5-atom iridium cluster supported on hydroxylated α-Al2O3(0001) bearing 15.3 bridging OH per square nanometre, putative global minimum, unreacted with the surface / DFT-PBEsol (remark: the same calculation in r2SCAN+rVV10 missed its lab check) / energy released per atom when isolated adatoms aggregate into the cluster (positive if exothermic): 3.15 eV / reaction energy for cluster(N) → cluster(N−1) + isolated adatom, all adsorbed: 3.75 eV / energy per atom relative to the bulk metal: 3.48 eV / Eb = (E_slab + n E_atom − E_cluster/slab)/n: 4.89 eV / energy to split into supported clusters of 3 and 2 atoms: 4.78 eV
supported Sb cluster of 6 atoms on α-SiO2(101) (cristobalite) with 4.9 single SiOH/nm², putative global minimum, unreacted with the surface / r²SCAN+rVV10 (remark: this method missed its lab check) / energy released per atom when isolated adatoms aggregate into the cluster (positive if exothermic): 2.14 eV / reaction energy for cluster(N) → cluster(N−1) + isolated adatom, all adsorbed: 2.53 eV / Eb = (E_slab + n E_atom − E_cluster/slab)/n: 2.33 eV / energy to split into supported clusters of 4 and 2 atoms: 1.20 eV / energy to split into supported clusters of 3 and 3 atoms: 2.56 eV
cluster of 2 Pd atoms on Ru(0001), putative global minimum, unreacted with the surface / r²SCAN+rVV10 (remark: this method missed its lab check) / energy released per atom when isolated adatoms aggregate into the cluster (positive if exothermic): 0.12 eV / reaction energy for cluster(N) → cluster(N−1) + isolated adatom, all adsorbed: 0.23 eV / Eb = (E_slab + n E_atom − E_cluster/slab)/n: 4.22 eV
a 2-atom Ta cluster on TiN(111), with a full layer of NH in the places of the next N, lowest form found, including any reaction with the surface / r²SCAN+rVV10 (remark: this method missed its lab check; it reacts with the surface, and a lower structure may well be missing; an idealized termination) / energy released per atom when isolated adatoms aggregate into the cluster (positive if exothermic): -0.63 eV / energy per atom relative to the bulk metal: 0.58 eV / Eb = (E_slab + n E_atom − E_cluster/slab)/n: 7.72 eV
antimony cluster (n = 5) on a monolayer MoS2 support, putative global minimum, unreacted with the surface / rev-vdW-DF2 (remark: the same calculation in r2SCAN+rVV10 missed its lab check) / energy released per atom when isolated adatoms aggregate into the cluster (positive if exothermic): 1.93 eV / reaction energy for cluster(N) → cluster(N−1) + isolated adatom, all adsorbed: 1.34 eV / Eb = (E_slab + n E_atom − E_cluster/slab)/n: 2.43 eV / energy to split into supported clusters of 3 and 2 atoms: 2.05 eV
Fe_4 on graphene, putative global minimum, unreacted with the surface / rev-vdW-DF2 (remark: the same calculation in r2SCAN+rVV10 missed its lab check; a cluster changed between flat and heaped in this method) / energy released per atom when isolated adatoms aggregate into the cluster (positive if exothermic): 1.65 eV / reaction energy for cluster(N) → cluster(N−1) + isolated adatom, all adsorbed: 2.49 eV / energy per atom relative to the bulk metal: 2.52 eV / Eb = (E_slab + n E_atom − E_cluster/slab)/n: 2.51 eV / energy to split into supported clusters of 2 and 2 atoms: 3.15 eV
In_4 supported on Si(100)(2×1)-H, two H per dimer (one on each dimer atom), putative global minimum, unreacted with the surface / DFT-PBEsol (remark: the same calculation in r2SCAN+rVV10 missed its lab check; rests on an intact structure that is metastable against reacting with the surface; the flat form isn't level) / energy released per atom when isolated adatoms aggregate into the cluster (positive if exothermic): 0.30 eV / reaction energy for cluster(N) → cluster(N−1) + isolated adatom, all adsorbed: 0.53 eV / Eb = (E_slab + n E_atom − E_cluster/slab)/n: 1.75 eV / energy to split into supported clusters of 2 and 2 atoms: 0.85 eV
a 2-atom Rh cluster on Rh(111), lowest form found, unreacted with the surface / RPBE (remark: the same calculation in r2SCAN+rVV10 missed its lab check) / energy released per atom when isolated adatoms aggregate into the cluster (positive if exothermic): 0.28 eV / reaction energy for cluster(N) → cluster(N−1) + isolated adatom, all adsorbed: 0.55 eV / energy per atom relative to the bulk metal: 1.07 eV / Eb = (E_slab + n E_atom − E_cluster/slab)/n: 3.92 eV
supported Cu_6 cluster on bare β-phase Mo2N(001), putative global minimum, unreacted with the surface / DFT-PBEsol (remark: the same calculation in r2SCAN+rVV10 missed its lab check; the flat form isn't level) / energy released per atom when isolated adatoms aggregate into the cluster (positive if exothermic): 0.10 eV / reaction energy for cluster(N) → cluster(N−1) + isolated adatom, all adsorbed: 0.02 eV / energy per atom relative to the bulk metal: 0.35 eV / Eb = (E_slab + n E_atom − E_cluster/slab)/n: 3.73 eV / energy to split into supported clusters of 4 and 2 atoms: 0.92 eV / energy to split into supported clusters of 3 and 3 atoms: 0.63 eV
cluster of 5 Rh atoms on Cu(111), putative global minimum, unreacted with the surface / r²SCAN+rVV10 (remark: this method missed its lab check; the program warned about an electronic state) / energy released per atom when isolated adatoms aggregate into the cluster (positive if exothermic): 1.03 eV / reaction energy for cluster(N) → cluster(N−1) + isolated adatom, all adsorbed: 1.15 eV / energy per atom relative to the bulk metal: 1.29 eV / Eb = (E_slab + n E_atom − E_cluster/slab)/n: 4.50 eV / energy to split into supported clusters of 3 and 2 atoms: 1.63 eV
a 5-atom Cu cluster on bare Ge(100), with buckled dimers (p(2×2)), lowest form found, unreacted with the surface / DFT-PBEsol (remark: the same calculation in r2SCAN+rVV10 missed its lab check; an atom lies within the surface; may include a change of the surface itself; includes the cost of raising sunken adatoms to the surface) / energy released per atom when isolated adatoms aggregate into the cluster (positive if exothermic): 0.15 eV / reaction energy for cluster(N) → cluster(N−1) + isolated adatom, all adsorbed: 0.29 eV
6-atom Pt cluster on bare distorted cubic TaN(100), putative global minimum, unreacted with the surface / RPBE (remark: the same calculation in r2SCAN+rVV10 missed its lab check; a soft, vacancy-free slab, unlike the real crystal) / energy released per atom when isolated adatoms aggregate into the cluster (positive if exothermic): 0.65 eV / reaction energy for cluster(N) → cluster(N−1) + isolated adatom, all adsorbed: 1.36 eV / energy per atom relative to the bulk metal: -0.03 eV / Eb = (E_slab + n E_atom − E_cluster/slab)/n: 4.86 eV / energy to split into supported clusters of 3 and 3 atoms: 1.59 eV
2-atom W cluster on the bare AlN(10-10) surface, putative global minimum, unreacted with the surface / rev-vdW-DF2 (remark: the same calculation in r2SCAN+rVV10 missed its lab check) / energy released per atom when isolated adatoms aggregate into the cluster (positive if exothermic): 1.64 eV / reaction energy for cluster(N) → cluster(N−1) + isolated adatom, all adsorbed: 3.28 eV / energy per atom relative to the bulk metal: 3.34 eV / Eb = (E_slab + n E_atom − E_cluster/slab)/n: 5.39 eV
a 5-atom Pd cluster on W(110), lowest form found, unreacted with the surface / r²SCAN+rVV10 (remark: this method missed its lab check) / energy released per atom when isolated adatoms aggregate into the cluster (positive if exothermic): 0.12 eV / reaction energy for cluster(N) → cluster(N−1) + isolated adatom, all adsorbed: 0.19 eV / Eb = (E_slab + n E_atom − E_cluster/slab)/n: 5.16 eV / energy to split into supported clusters of 3 and 2 atoms: 0.26 eV
In_5 supported on single-layer h-BN, putative global minimum, unreacted with the surface / r²SCAN+rVV10 (remark: this method missed its lab check) / energy released per atom when isolated adatoms aggregate into the cluster (positive if exothermic): 1.23 eV / reaction energy for cluster(N) → cluster(N−1) + isolated adatom, all adsorbed: 1.59 eV / Eb = (E_slab + n E_atom − E_cluster/slab)/n: 1.55 eV / energy to split into supported clusters of 3 and 2 atoms: 2.15 eV